First-principles data

DFT (PBEsol) run on cubic Ni₂ZnGe (space group Fm3̄m), pressurized to 3 GPa (remark: without LO-TO splitting) finished: highest phonon wavenumber at q = 0 (without LO–TO splitting) = 229 1/cm
rVV10 run on Pb2LaTaO6 (space group Pmm2) finished: CBM effective mass = 0.40 m_e
LAK run on cubic double perovskite CoPb₂TeO₆ (remark: not the ground state) finished: total magnetic moment per atom = 0.30 Bohr magnetons per atom
DFT (PBEsol) run on orthorhombic VTa₂NbS₈ (space group Pmmm), under biaxial strain of -2% in the (001) plane (remark: doubtful) finished: strain energy = 14.76 meV atom⁻¹
DFT (PBE) run on trigonal RuCoNi (space group P3m1) finished: mean density of states in a window of roughly ±0.2 eV centred on E_F = 1.462 states/eV per atom, mean Fermi velocity ⟨v_F⟩ = 2.863 10⁵ m/s, spin polarisation of the electronic states near the Fermi level = -18.98 %, largest local magnetic moment (spin contribution) = 1.544 μB, ħω_p (directional average) = 6.155 eV, intraband plasma energy for polarisation parallel to the basal plane = 6.800 eV
revPBE run on CaF2-type nickel disilicide, pressurized to 4.5 GPa finished: mean density of states in a window of roughly ±0.2 eV centred on E_F = 0.291 states/eV per atom, mean Fermi velocity ⟨v_F⟩ = 6.584 10⁵ m/s
DFT (PBEsol) run on TiWTe8 (space group P422) finished: wavenumber of the lowest-lying optical phonon at the Brillouin zone centre (negative if imaginary) = -35.13 1/cm
DFT (PBEsol) run on Cu2GaInSe4 (space group I-4) finished: volume per atom = 22.8 Å³/atom
r2SCAN meta-GGA run on NiAs-type SnCu, uniaxial [0001] strain of +1% finished: mean density of states in a window of roughly ±0.2 eV centred on E_F = 0.304 states/eV per atom, mean Fermi velocity ⟨v_F⟩ = 11.60 10⁵ m/s, strain energy = 0.936 meV atom⁻¹, σ_uniaxial (tensile > 0) = 1.488 GPa
SevenNet-0 (machine-learned potential) run on tetragonal NbCo₂Pt (space group P4/mmm) finished: elastic stiffness c44 = 43.11 GPa, Poisson's ratio (Voigt–Reuss–Hill average) = 0.378, longitudinal sound speed in the polycrystalline material = 4.628 km s⁻¹, transverse sound velocity v_t of the polycrystalline aggregate = 2.053 km s⁻¹, θ_D^el = 288.9 K
vdW-DF2 run on rock-salt tin monophosphide, uniaxial [001] strain of -4.5% finished: mean density of states in a window of roughly ±0.2 eV centred on E_F = 0.407 states/eV per atom, σ_uniaxial (tensile > 0) = -5.564 GPa
r2SCAN meta-GGA run on ScPb2PS6 (space group Fm-3m) finished: theoretical band gap = 0.00 eV
DFT-LDA run on trigonal ScInAlN₃ (space group P3m1) (remark: without LO-TO splitting) finished: highest phonon wavenumber at q = 0 (without LO–TO splitting) = 677 1/cm
DFT (PBEsol) run on rhombohedral GeSb₂Se₄ (space group R3m) (remark: doubtful: it includes the strain energy of another functional's geometry) finished: relative total energy (I4̄m2 phase taken as zero) = -94.19 meV atom⁻¹
DFT (PBE) run on hexagonal TmCr₂B (space group P6₂22) finished: unit-cell edge length a = 5.476 Å, c lattice constant = 6.638 Å
DFT-LDA run on rhombohedral ScGaN₂ (space group R3̄m), under biaxial strain of +1% in the (0001) plane, other dimensions fixed finished: strain energy = 3.677 meV atom⁻¹, mean in-plane normal stress in the tension-positive convention = 5.693 GPa